| formula | symmetry | functional | energy of formation [eV per atom] | observed |
|---|---|---|---|---|
| cubic antiperovskite Ca₃GeO | Pm3̄m | r2SCAN meta-GGA | -1.74 | - |
| KFe₂As₂ | I4/mmm | r2SCAN meta-GGA | -0.36 | - |
| Ag₃CuBr₄ | Pm3̄m | r2SCAN+rVV10 | -0.34 | - |
| Na7Au3O2 | I4/mmm | r2SCAN+rVV10 | -0.75 | - |
| LaRu2Ge2 | I4/mmm | r2SCAN meta-GGA | -0.74 | - |
| NaAlSnS₄ | I4̄ | DFT-LDA | -0.84 | - |
| disilicon dinitride oxide | C2/c | r2SCAN meta-GGA | -1.45 | Si2ON2 (sinoite, Cmc21): formation enthalpy = -887.5 kJ/mol (298.15 K) |
| AcGaGeO₅ | Pbam | r2SCAN meta-GGA | -2.53 | - |
| Sr₃Ga₂N₄ | Pnnm | r2SCAN meta-GGA | -0.75 | - |
| CaSnS2 | P4/mmm | vdW-DF3-opt2 | -1.40 | - |
| K₂NaScO₃ | Cmme | r2SCAN+rVV10 | -2.31 | - |
| tin(II) monofluorophosphate | P2₁/c | r2SCAN+rVV10 | -2.28 | - |
| MgAl₂As₂Te₂ | P3̄m1 | r2SCAN+rVV10 | -0.56 | - |
| molybdenum diboride | Pmmn | r2SCAN meta-GGA | -0.35 | MoB2 (hexagonal, P6/mmm): formation enthalpy = -96.2 kJ/mol (298 K) |
| KTaSiO₅ | Cm | PBE0 | -2.82 | - |
| TiPtAu₂ | Pmmn | r2SCAN meta-GGA | -0.53 | - |
| CdGeN2 | Pna21 | r2SCAN meta-GGA | -0.10 | - |
| lithium yttrium bromide | C2/m | r2SCAN+rVV10 | -1.88 | - |
| HgSiSe3 | I-42d | r2SCAN+rVV10 | -0.38 | - |
| TaNbN₂I₂ | Pmm2 | r2SCAN+rVV10 | -0.95 | - |
| RbTeO₂F | Cm | r2SCAN meta-GGA | -1.72 | - |
| Pb₂HgBr₆ | P3̄1m | optB86b-vdW | -0.72 | - |
| Cs2Na3(CN2)2(N3) | Cm | GGA-PBEsol | -0.36 | - |
| BaZnAlI₇ | P1 | r2SCAN+rVV10 | -1.09 | - |
| MgGa | Pmma | r2SCAN meta-GGA | -0.13 | MgGa (I41/a): formation enthalpy = -21.07 kJ/mol (derived from measured fusion and liquid mixing enthalpies, fusion and mixing calorimetry) |
| KMn₂AsSe | I4mm | r2SCAN+rVV10 | -0.88 | - |
| Zr(HPO3)2 | P-3m1 | vdW-DF3-opt2 | -2.23 | - |
| Na7S2Cl3 | P3m1 | r2SCAN+rVV10 | -1.64 | - |
| NbBe₂B₂ | I4/mmm | r2SCAN meta-GGA | -0.46 | - |
| inverse perovskite Sr₃PbO | - | r2SCAN meta-GGA | -1.67 | - |
| Sr₂YCu₃O₆ | P4/mmm | r2SCAN+rVV10 | -2.18 | - |
| Li3NbO4 | P-1 | r2SCAN+rVV10 | -2.63 | - |